Calculated properties

Task: estimate the r2SCAN result for GaInMg$_{4}$ (C2/m).
Answer: mean Bader charge (Mg) 1.28 e, mean Bader charge (In) -2.48 e and mean Bader charge (Ga) -2.63 e